Calculated properties

When a Cl substitutional on O (site 1 of 2) in paramontroseite VO2 (on 1 of 16 sublattice sites) is calculated with GGA-PBEsol, the DOS within ~0.4 eV of EF is 0.539 states/eV per atom, the spin polarization P close to the Fermi level is 82.42 %, the net spin magnetic moment per cell is 9 Bohr magnetons and the maximum local spin moment is 1.207 Bohr magnetons.
When ordered Cd0.8Zn0.2S0.2Te0.4Se0.4 (space group C2) is calculated with PET-MAD-S 1.6 (machine-learned potential), the Voigt–Reuss–Hill shear modulus is 16.62 GPa, the polycrystalline Young's modulus (Hill) is 44.60 GPa, the highest phonon frequency at q = 0 for the cell used in the calculation is 267.1 cm⁻¹, the enthalpy of mixing ΔH_mix from the Imm2 end members Cd4ZnSTe4 and Cd4ZnSSe4 is 7.988 meV per atom, the Poisson's ratio (Hill) is 0.341 and the longitudinal sound speed in the polycrystalline material is 3.555 km s⁻¹.
When a neutral Ga-on-Al antisite (site 3 of 3) in ordered In0.375Ga0.25Al0.375P (space group Pm) (supercell size: 32 atoms) is calculated with BEEF-vdW, the calculated maximum bandgap in the neighbourhood of the Fermi energy is 1.300 eV and the calculated energy separation between the highest filled and lowest empty states is 1.300 eV.
We ran LDA on BiCuBa (space group P-6m2) and found that its DOS within ~0.4 eV of EF is 0.374 states/eV per atom.
We ran GGA-PBEsol on RhCo5Ni2 (space group Pmmn) and found that its compression modulus is 242 GPa.
When ZrHfN (space group P3m1) is calculated with PET-OMat-S (machine-learned potential), the Voigt–Reuss–Hill shear modulus is 76.18 GPa, the polycrystalline Young's modulus (Hill) is 195.9 GPa, the elastic stiffness coefficient c11 is 300.8 GPa, the elastic stiffness coefficient c12 is 77.18 GPa, the elastic stiffness coefficient c13 is 76.80 GPa and the elastic stiffness coefficient c33 is 307.8 GPa.
We ran TM on Ba2Pt (space group R-3m) (remark: doubtful: it includes the strain energy of another functional's geometry) and found that its heat of formation is -0.46 eV atom⁻¹.
When Hg2NiTeO6 (space group R-3) is calculated with r²SCAN+rVV10 (remark: not the ground state), the calculated maximum bandgap in the neighbourhood of the Fermi energy is 0.462 eV and the calculated energy separation between the highest filled and lowest empty states is 0.462 eV.
We ran rVV10 on a neutral O vacancy defect (site 4 of 5) in Mo2ULi2O10 (space group P-1) (30-site supercell, all Δμ = 0 relative to the elemental phases) (remark: doubtful: it includes the strain energy of another functional's geometry) and found that its E_form is 4.83 eV.
We ran vdW-DF3-opt1 on Mo7CuN8 (space group P3m1) (large pair separation) (remark: doubtful: it includes the strain energy of another functional's geometry) and found that its pair binding energy (negative = bound) is 0.203 eV.
When a film, in (100) orientation, of Al3Sc2Ge2 (~10 Å thick, indexed on the ordered crystal's axes, outermost Al replaced by Ga) is calculated with GGA-PBEsol, the DOS within ~0.2 eV of EF is 0.537 states/eV per atom.
We ran GGA-PBEsol on a neutral Bi-on-Pd antisite (site 2 of 5) in ZrPd14Bi (space group P4/mmm) (32-atom cell, from the pure elements) and found that its E_form is -1.00 eV.
When an Ir substitutional on Si in Ni2ZrSi2 (space group I4/mmm) (on 1 of 10 sublattice sites) is calculated with r²SCAN+rVV10+SOC, the DOS within ~0.4 eV of EF is 0.587 states/eV per atom.
We ran r²SCAN on ordered In0.8Al0.2P0.6Sb0.2As0.2 (space group Cm) and found that its average volume per atom is 26.8 Å^3/atom.
When Al2Mg2CaN4 (space group Cm) is calculated with v2-sregTM, the energy at which optical absorption first reaches 10 per micrometre is 3.634 eV, the reflectance R at λ = 589 nm is 17.05 %, the RI at 589 nm is 2.407, the absorption index k at 589 nm is 0.000, the RI at 193 nm is 2.100 and the absorption index k at 193 nm is 1.184.
When a neutral Ta vacancy defect (site 2 of 2) in VWTa2S8 (space group Pmm2) (24-site supercell, all Δμ = 0 relative to the elemental phases) is calculated with r²SCAN+D3(BJ) (remark: doubtful: it includes the strain energy of another functional's geometry), the E_form is 6.04 eV.
We ran r²SCAN on the (11-20) face of AuNiPd2 (space group R-3m) (5.5 Å thick film) and found that its DOS within ~0.2 eV of EF is 0.636 states/eV per atom, its spin polarization P close to the Fermi level is -47.43 % and its maximum local spin moment is 1.189 Bohr magnetons.
We ran GGA-PBEsol on a neutral Ni vacancy (site 3 of 3) in Ni5Si (space group Cmmm) (36-atom cell) and found that its DOS within ~0.4 eV of EF is 1.170 states/eV per atom, its spin polarization P close to the Fermi level is -10.46 % and its maximum local spin moment is 0.163 Bohr magnetons.
We ran HSE on Sn4PdIr2 (space group R-3m) and found that its calculated band gap is 0.00 eV.
When Cu3YO4 (space group Pm-3n) is calculated with PBEsol+DMFT, the highest long-lived on-site d-electron moment in the paramagnetic (PM) phase is 0.163 Bohr magnetons and the largest instantaneous d-shell moment m_inst is 0.661 Bohr magnetons.
When the (100) face of Ga9Ag2Mg3 (space group C2/m) (12.0 Å thick film) is calculated with GGA-PBEsol (remark: doubtful), the DOS within ~0.2 eV of EF is 0.346 states/eV per atom.
We ran GGA-PBEsol on a Hf substitutional on Ta in TaY3O7 (space group Cmcm) (on 1 of 4 sublattice sites) (remark: doubtful) and found that its net spin magnetic moment per cell is 0.126 Bohr magnetons and its maximum local spin moment is 0.079 Bohr magnetons.
When a film, in (100) orientation, of AlZn2Y2 (~10 Å thick, indexed on the ordered crystal's axes, outermost Y replaced by La) is calculated with GGA-PBEsol, the electron work function is 2.71 eV.
When a neutral H vacancy defect (2-fold site) in CdBa2H6 (space group I4/mmm) (supercell size: 36 atoms) is calculated with PBEsol+D3(BJ) (remark: doubtful), the net spin magnetic moment per cell is 0.000 Bohr magnetons and the maximum local spin moment is 0.000 Bohr magnetons.